DFT results

With DFT-LDA, we obtain for Ga2Al2BN5 in R3m a volume per atom of 10 Å³ per atom.